DFT results

crystal  symmetry  system  method  remark  conduction-band effective mass [m_e]
Al3Ga3NAs5  Pmm2  ε_biax = -0.8% in the (001) plane  optB88-vdW  doubtful  0.20
zinc aluminum selenide (ZnAl2Se4)  I-4  uniaxial [001] strain of -2%  LDA  -  0.17
strontium selenogallate (SrGa2Se4)  Cccm  -  rSCAN  -  0.37
ordered Cd0.25Hg0.25Zn0.5S  P3m1  -  GGA-PBEsol  -  0.10